Computed values

CS$_{2}$ in Pa$\bar{3}$ (P = 1.5 GPa) was studied in r²SCAN+D3(BJ), where its enthalpy relative to the Pnma structure equals 6.88 meV/atom.